{"compound": "InN (indium nitride)", "system": "+1% biaxial strain in the (11-20) plane, other dimensions held", "experiment": "unstrained InN (P63mc): band gap 0.7 eV (approximate)", "method": "DFT-PBEsol", "calculated bandgap energy [eV]": 0.00}
{"compound": "CsCl-type LaMg", "system": "-1% biaxial strain in the (001) plane", "experiment": "unstrained LaMg (Pm-3m): band gap 0 eV (a metal, no gap)", "method": "r2SCAN+D3(BJ)-ATM", "calculated bandgap energy [eV]": 0.00}
{"compound": "SnHf3O8", "space_group": "P-4m2", "method": "GLLB-SC", "calculated bandgap energy [eV]": 4.93}
{"compound": "NbIr2BiS8", "space_group": "Pmn21", "system": "-1% biaxial strain in the (001) plane", "method": "PBE0", "calculated bandgap energy [eV]": 1.61}
{"compound": "Sn2SSe3", "space_group": "P-6m2", "method": "HSEsol", "calculated bandgap energy [eV]": 0.00}
{"compound": "CuNaCl2", "space_group": "P3m1", "method": "PBE+SOC", "calculated bandgap energy [eV]": 0.93}
{"compound": "MgSnS2", "space_group": "P4mm", "system": "at 3 GPa", "method": "r2SCAN+rVV10", "calculated bandgap energy [eV]": 0.00}
{"compound": "ZnY2Se4", "space_group": "Fd-3m", "method": "DFT (r2SCAN)", "calculated bandgap energy [eV]": 0.65}
{"compound": "NbWTaP3", "space_group": "Cm", "method": "DFT (r2SCAN)", "calculated bandgap energy [eV]": 0.00}
{"compound": "Ge6TeSe5", "space_group": "Cm", "system": "+1.2% uniaxial strain along [001]", "method": "mBJ", "calculated bandgap energy [eV]": 0.32}
{"compound": "In2PSb", "space_group": "C222", "system": "on the lattice of In2AsSb", "method": "LDA+SOC", "calculated bandgap energy [eV]": 0.00}
{"compound": "Pb2SbTaO6", "space_group": "P4/mmm", "method": "DFT (r2SCAN)", "calculated bandgap energy [eV]": 0.00}